Calculated properties

r²SCAN+SOC run on Ca2LaZn2Ga2 in R-3m, neutral Zn vacancy, 28-atom cell finished: density of states within about 0.4 eV of the Fermi energy = 0.560 states/eV per atom
HSE06 run on RhCo4 in I4/mmm, (110) surface, 5.4 Å film (remark: doubtful: the cells may be in different spin or electronic states, so their differences needn't come from the stated change) finished: net magnetization = 1.81 μ_B/atom
LDA run on Ge6Ni6Ti in P6/mmm (remark: doubtful: it includes the strain energy of another functional's geometry) finished: E_form = -0.34 eV/atom
r²SCAN run on Sb2SnZn in I-42d, phosphorus dopant on a tin site, 1 of 8 replaced (remark: doubtful: the k-mesh, or the interpolation on it, may be too coarse) finished: unit cell dimension a = 6.347 Å, unit-cell edge length c = 12.41 Å
N12 run on Ge2Sn in I41/amd, (0 0 1) surface plane, d_slab = 9.0 Å, hydrogen termination finished: ionization potential (IP) = 4.37 eV
r²SCAN+SOC run on IrTiZn2 in F-43m finished: E_form = -0.46 eV/atom
r²SCAN run on BrHK2O in P21/m, (1 0 0) surface plane, t_film = 12.6 Å finished: calculated band gap = 4.01 eV
r²SCAN run on CoPdNi2 in P-6m2, (11-20) surface, 7.7 Å film finished: density of states within about 0.2 eV of the Fermi energy = 0.936 states/eV per atom, spin polarisation near the Fermi level = -67.62 %, max. atomic spin moment m_s = 2.133 μB
GGA-PBEsol run on TaRhCoZn in F-43m, (110) surface, 8.5 Å film finished: γ_surf = 2.21 J m⁻²
r²SCAN run on Bi2La2PSc2 in I4/mmm, (1 0 0) surface plane, t_film = 12.1 Å finished: γ_surf = 0.78 J m⁻²
r²SCAN+SOC run on LaY2In9 in P4/mmm, Pb substituting for In (site 3 of 4), 1 in 18 finished: density of states within about 0.4 eV of the Fermi energy = 0.431 states/eV per atom
GGA-PBEsol run on RuZnZr2 in P4/mmm (remark: without LO-TO splitting) finished: maximum zone-center phonon frequency (no LO-TO splitting) = 227 1/cm
r²SCAN run on Co4Cu2Ni in R3m finished: net magnetization = 1.13 μ_B/atom
r²SCAN run on YPd6Al in P4/mmm, neutral H interstitial, 32-atom cell finished: greatest distance moved by any host atom = 0.038 Å
GGA-PBEsol run on AuCu6In2 in C2/m finished: V/N = 14.0 Å3/atom
HISS run on Ag3Au2Pd2 in C2/m finished: density of states within about 0.2 eV of the Fermi energy = 0.222 states/eV per atom